Compound; Space group; Functional; Result
SmNi₂B₂; C2/c; r2SCAN; "interband ε2 at 0.5 eV 58; interband ε2 at 0.75 eV 37; interband ε2 at 1 eV 32; interband ε2 at 1.25 eV 24; interband ε2 at 1.5 eV 22; interband ε2 at 2 eV 16"
Ba₃Mg₂Au₄In₂; P3̄m1; r2SCAN; "interband ε2 at 0.5 eV 57; interband ε2 at 0.75 eV 36; interband ε2 at 1 eV 29; interband ε2 at 1.25 eV 23; interband ε2 at 1.5 eV 19; interband ε2 at 2 eV 14"
filled skutterudite SrPt₄Ge₁₂; -; r2SCAN; "interband ε2 at 3 eV 18; interband ε2 at 5 eV 8.1"
URu₂Si₂; I4/mmm; r2SCAN; "interband ε2 at 0.5 eV 30; interband ε2 at 0.75 eV 31; interband ε2 at 1 eV 28; interband ε2 at 1.25 eV 26; interband ε2 at 1.5 eV 21; interband ε2 at 2 eV 19"